Computed values

gaseous AcOtBu⁻ (doublet, in loosely held pieces, anion of: tert-butyl acetate) was studied in ωB97X-D3(BJ) (remark: the ion is at best metastable), where its zero-point energy equals 4.546 eV. Germanium on the nitrogen site in wurtzite gallium nitride (P6_3mc, no. 186) (spin state with total moment 2 μB for defect charge +1 and 1 μB for defect charge 0) was studied in HISS (remark: such values missed their lab check), where its vertical emission energy if radiative (electron capture at charge +1) equals 1.80 eV, its vertical photoionization energy (electron release from charge 0) equals 3.01 eV, its vertical emission energy if radiative (hole capture at charge 0) equals 1.05 eV and its vertical photoionization energy (hole release from charge +1) equals 2.26 eV. Within HSE06 (relaxed in HSE06), the V_O-2H complex in a-InGaZnO with In:Ga:Zn = 5:1:6 (Fermi level at E_c, μ referenced to ½E[O2] and ½E[H2]) (remark: a learned potential made the glass; not checked against measurements; some of its traps are shallow in r2SCAN, and may ionise in a larger cell) is found to have a standard deviation over sites of the formation energy (charge 0) of 0.32 eV. Within RPBE + Boltzmann transport, Cu3Sn (P6_3/mmc, no. 194) (remark: the same calculation in r2SCAN missed its lab check) is found to have a phonon-limited resistivity at 373 K (along a) of 11.4 μΩ cm, a phonon-limited resistivity at 373 K (along c) of 9.76 μΩ cm and a phonon-limited resistivity at 373 K (averaged over directions) of 10.8 μΩ cm. the reaction MoO2Br2(g) + 3 SiH4(g) → Mo(s) + SiBr2(g) + 2 SiH3OH(g) + 2 H2(g) was studied in ωB97M-V with measured sublimation enthalpies (remark: this method missed its lab check), where its reaction enthalpy at 298 K equals -2.62 eV. Within HSE06-D3(BJ)//r2SCAN+rVV10 with a CCSD(T) cluster correction, the reaction H* + Cl* → HCl(g) (recombinative desorption) at neighbouring atoms of two dimers in one row (Si-H and Ge-Cl) on Si(001)-(2×1):H surface, apart from the reacting sites (2.36 nm² surface cell) (remark: not checked against measurements) is found to have a reaction energy (to the adsorbed products, before desorption) of 2.71 eV. S on Se's site in free-standing monolayer 1T-PtSe2 was studied in rev-vdW-DF2, where its most stable charge with Fermi level in mid gap equals 0.00 e. Within rev-vdW-DF2//r2SCAN+rVV10, Mo(CO)6 adsorbed on a full inhibitor layer of ethanol (bound by EtOH → C2H5O* + ½ H2; 6.7 per nm²) on W(110) (clean surface) (1.48 nm² supercell) (remark: not checked against measurements; it binds more strongly between the inhibitors) is found to have a molecular adsorption energy (negative if bound) of -0.35 eV. The zinc vacancy next to fluorine on the oxygen site in wurtzite zinc oxide (charge +1, spin 1, about Cs symmetry, nucleus: O with 4 Zn at 1.95 to 1.98 Å, 3.03 Å from the atom with the most spin, mean of 2 alike) was studied in PBEsol on HSE06 geometries, where its isotropic ¹⁷O hyperfine coupling a equals -0.29 MHz, its axial ¹⁷O hyperfine coupling b (A∥ = a + 2b) equals -2.83 MHz, its quadrupole coupling eQVzz/h of ¹⁷O equals -0.54 MHz and its net spin on the atom (in its Voronoi cell) equals 0.039 electrons. a near-interfacial (V_O + NH) defect in a-SiO2/a-InGaZnO4 heterostructure model 2 (d_int = 0.5 Å (in a-InGaZnO4, from interface #2)) was studied in DFT-HSE06 (remark: one site in one model; the defect moves or rebonds away from this site; a lower structure may be missing; not checked against measurements), where its passivation reaction energy (negative if exothermic) exchanging atoms with N2 molecules and H2 molecules (Fermi level at mid-gap of amorphous InGaZnO4) equals 1.42 eV and its passivation reaction energy (negative if exothermic) from NH3, releasing H2 (Fermi level at mid-gap of amorphous InGaZnO4) equals 2.53 eV. Within DFT-HSE06, the silicon vacancy next to oxygen on the carbon site in 4H-silicon carbide (4H polytype, charge 0, spin 1, on the hexagonal site of C and the quasi-cubic site of Si, about Cs symmetry, nucleus: Si with 4 C at 1.84 to 1.90 Å, 1.84 Å from the atom with the most spin, mean of 2 alike) (remark: the isotropic part lacks core polarization) is found to have an isotropic ²⁹Si hyperfine coupling a of 12.0 MHz and an axial ²⁹Si hyperfine coupling b (A∥ = a + 2b) of -0.77 MHz. Within r2SCAN ΔSCF on r2SCAN+rVV10 geometries, a C atom (bonded to 3 H and C; one of 2 alike) of gaseous bis(ethylcyclopentadienyl)magnesium (Mg(EtCp)2) (isolated molecule) (remark: its lab check passed, but lacked some of these elements) is found to have a core-level C 1s binding energy (from the vacuum level, calibrated to one measured line) of 290.26 eV, a core-level C 1s binding-energy shift (relative to C bonded to 4 H in gaseous CH4) of -0.58 eV, an initial-state part of the C 1s shift (relative to C bonded to 4 H in gaseous CH4) of 0.23 eV and a final-state (screening) part of the C 1s shift (relative to C bonded to 4 H in gaseous CH4) of -0.81 eV.